{"compound": "Pb2VO2(SeO3)2Cl", "space_group": "P21", "method": "r2SCAN + SOC", "valence-band spin splitting Δv [meV]": 2, "magnitude of the conduction-band spin splitting [meV]": 0.00}
{"compound": "Sr2Pd4SnSi3", "space_group": "P-4m2", "method": "r²SCAN", "ΔHf [eV/atom]": -0.72}
{"compound": "La6Pt13Al4", "space_group": "Im-3m", "method": "r²SCAN", "wavelength of the dip in reflectivity [nm]": 470, "R at the reflectance dip [%]": 40}
{"compound": "NiAu2F8", "space_group": "P21/c", "method": "r2SCAN+U", "DOS effective mass md* of the conduction band [m_0]": 6.4, "conduction band effective density of states Nc at room temperature [cm^-3]": 4.1e+20, "ΔE to next CB (same spin) [eV]": 0.00, "effective mass of holes [m_0]": 5.4, "hole DOS effective mass [m_0]": 5.1, "NV (300 K) [cm^-3]": 2.9e+20}
{"compound": "Cs2Li3AlO4", "space_group": "Ibam", "method": "r2SCAN + SOC", "valence-band spin splitting Δv [meV]": 0.00, "valence-band linear Rashba/Dresselhaus spin-splitting coefficient [eV Å]": 0.00, "magnitude of the conduction-band spin splitting [meV]": 0.00, "SOC-induced spin-splitting parameter α (conduction band) [eV Å]": 0.00}
{"compound": "TlVCl3", "space_group": "P63/mmc", "method": "r2SCAN+U+rVV10", "ΔHf [eV/atom]": -1.46}
{"compound": "Hf6ZnIn2", "space_group": "P-62m", "method": "r²SCAN", "n(Hf 5d) per atom summed over filled states": 3.1, "EF-referenced center of mass of the occupied Hf 5d partial DOS [eV]": -1.48, "n(Zn 3d) per atom summed over filled states": 9.9, "EF-referenced center of mass of the occupied Zn 3d partial DOS [eV]": -7.43, "n(In 5s) per atom summed over filled states": 1.1, "EF-referenced center of mass of the occupied In 5s partial DOS [eV]": -6.12}
{"compound": "BaAgZnF6", "space_group": "C2", "method": "r²SCAN", "pressure derivative of the band gap [meV/GPa]": -29.8, "computed volume deformation potential of the band gap aV [eV]": 1.63, "computed slope of the minimum direct gap vs. ln(V/V0) [eV]": 1.54, "volume dependence of the magnetic moment, ∂ln m/∂ln V": 0.05, "hydrostatic bulk modulus [GPa]": 54.7}